Simulation summary

HSE06 run on a Ga vacancy near the interface of pseudomorphic Al0.5Ga0.5N on GaN(0001), 6.0 Å into the Al0.5Ga0.5N from interface 2, the N face, (000-1), of GaN against Al0.5Ga0.5N, at a site bonded to 4 N (remark: one site in one model; the defect moves or rebonds away from this site; this method missed its lab check) finished: isotropic HFCC (14N) of the atom with the largest spin population, charge state +4 = 28.1 MHz
HISS run on near-interface N_O in an a-SiO2/a-InGaZnO4 stack, 1.3 Å into the amorphous InGaZnO4 from interface 1, at a site bonded to 1 Ga + 2 In (remark: one site in one model; a metastable level in HSE06; includes a wider rearrangement of the stack; an unsure charge correction; the same calculation in HSE06 missed its lab check) finished: E_t − E_v (+4/0), a-InGaZnO4 = 2.43 eV
PBEsol on r2SCAN geometries run on excess Rh atom in non-crystalline La2O3, charge +1, Fermi level at mid-gap, mean over cells' lowest sites (remark: not checked against measurements; a learned potential made the glass; the glass settled further in some cells) finished: dissolution energy relative to bulk Rh = 1.16 eV, solution energy (atomic Rh reference) = -5.51 eV
RPBE at r2SCAN's lattice run on 4H-SiC, Si-Si pair (Si_C–Si_C), 4H polytype, charge +2, Cs symmetry, local vibrational mode: the 3rd highest of 3, in a phonon gap (remark: its lab check passed, but had no case like this) finished: harmonic wavenumber ν̃ = 641 cm⁻¹
transition-state theory on r2SCAN+rVV10 run on borosilicate glass (Si30B8O72 model, Si:B = 15:4), reaction B-O + H2 → B-H + H-O of one molecule with one B-O bond, at one 1.36 Å bond picked as typical, with the attacked B bonded to 3 O, and the leaving O to 1 B and 1 Si at an angle of 149° to the bond (remark: not checked against measurements; the glass is a bond-switching model; no tunnelling or back reaction) finished: log10 of the pre-exponential factor in s⁻¹ at 900 °C, including the zero-point contribution = 9.3
one-shot HSE06 on r2SCAN+rVV10 orbitals and geometries run on a free-standing (101) film of 5 cation layers cut from tetragonal (P42/nmc) Hf0.5Zr0.5O2, indexed on a 3.6 × 3.6 × 5.2 Å cell, Hf and Zr in alternate planes, with 6 H2O taken up on each face per 45 Å² cell (remark: the same calculation in r2SCAN+rVV10 missed its lab check; the bare film is only metastable) finished: E_ads per H2O on the clean slab (negative if exothermic) = -0.831 eV
r2SCAN+rVV10 run on isolated Fe atom adsorbed at the B-type ledge of Ti(0001) (triangular microfacet geometry) (remark: this method missed its lab check on barriers; the adatom is metastable, as it's lower once it enters or rearranges the surface; functionals disagree on its spin) finished: energy barrier for hops parallel to the step, at its lower edge = 0.134 eV, descent saddle-point energy for the hop mechanism, relative to the upper-edge adsorption site = 1.351 eV, energy barrier for an adatom at the upper step edge to descend by exchange with a step-edge atom = 0.189 eV
RPBE//r2SCAN+rVV10 run on β-ZrF4(100), ligand transfer F* + GaCl3 → Cl* + GaFCl2, which hands Cl to a top Zr atom (originally bonded to 6 F), 1.54 nm² cell (remark: not checked against measurements) finished: adsorption energy of the unreacted molecule (negative = exothermic) = 0.12 eV, overall reaction energy, separated reactants to separated products = 0.72 eV, reaction energy from the separated reactants to the adsorbed products, before desorption = 0.56 eV, energy change on desorption of the gaseous product = 0.16 eV
HSE06 ΔSCF on r2SCAN geometries run on amorphous InGaZnO_x (In/Ga/Zn molar ratio 2/1/1), In atom (neighbours O at 2.08, 2.13, 2.32, 2.37 and 2.49 Å; H at 1.77 Å; nearest metal In at 3.27 Å; 1.77 Å from the defect) at an O vacancy with one H 2.6 Å away (charge -1; as H on metal; the missing O was bonded to 3 In; the metals nearest to the vacant site are In at 1.7 Å, In at 1.8 Å, In at 2.3 Å, In at 3.1 Å and Ga at 3.4 Å) (remark: not checked against measurements; a learned potential made the glass; it may ionize in a larger cell; metals trap two of the electrons, and in HSE06 such forms are almost never as stable as charge +1; without the cell's charged background, about 0.2 eV higher per unit of positive charge) finished: core-electron binding energy shift ΔCEBE of In 3d from the In mean in the defect-free film = -0.21 eV
transition-state theory on r2SCAN+rVV10 run on a single Hf adatom on θ-TaN(0001), with a full layer of NH in the places of the next N (remark: this method missed its lab check on barriers; it has partly or wholly broken a bond of the surface; the program warned about an electronic state; the slab's magnetism may be an artefact; an idealized termination; the prefactor is assumed, and may be tenfold off) finished: single-path hopping rate in the most favourable direction at 25 °C = 4.5e-18 s⁻¹, single-path hopping rate in the most favourable direction at 100 °C = 6.4e-12 s⁻¹, single-path hopping rate in the most favourable direction at 250 °C = 7.3e-05 s⁻¹, single-path hopping rate in the most favourable direction at 400 °C = 0.63 s⁻¹
r²SCAN run on excess Mo atom in non-crystalline W2N, relaxed from the largest voids, mean over sites (remark: this method missed its lab check; a learned potential made the glass; an estimate, as the glass settled further at some sites; some hops end in hardly any well; single hops understate the barrier to diffusion) finished: solution energy at the transition state of the lowest-barrier hop (bulk Mo reference) = 1.84 eV
RPBE ΔSCF on r2SCAN+rVV10 geometries run on bare W(110) surface, Al atom (bonded to 3 C, and to 3 W of the surface) of intact adsorbed AlEt3, coverage 0.88 per nm² (remark: its lab check passed, but had no case like this; its calibration, in a metal, may not carry over; at best metastable, as a reacted form is lower) finished: Al 2p3/2 core-level binding energy relative to E_F (calibrated against one experimental peak) = 72.42 eV